Simulation summary

formula	symmetry	functional	result
CsSr2LaRu4Ir4Si4As4	#123	DFT (r2SCAN)	volume 19.8 Å³/atom
CsAlF4	#127	GW (G₀W₀@r²SCAN)	computed band gap 12.13 eV